Computed values

compound	system	theory	remark	mode-averaged phonon-defect scattering rate at ν = 2 THz [ns⁻¹]	mode-averaged phonon-defect scattering rate at ν = 3 THz [ns⁻¹]	mode-averaged phonon-defect scattering rate at ν = 4 THz [ns⁻¹]	mode-averaged phonon-defect scattering rate at ν = 6 THz [ns⁻¹]	mode-averaged phonon-defect scattering rate at ν = 8 THz [ns⁻¹]	mode-averaged phonon-defect scattering rate at ν = 12 THz [ns⁻¹]
4H-silicon carbide	point defect Ge_Si, polytype 4H, site Si_h, charge state 0, N_def = 1E20 cm^-3	r2SCAN + T-matrix and Boltzmann transport	this method missed its lab check	0.22	1.4	7.1	170	110	57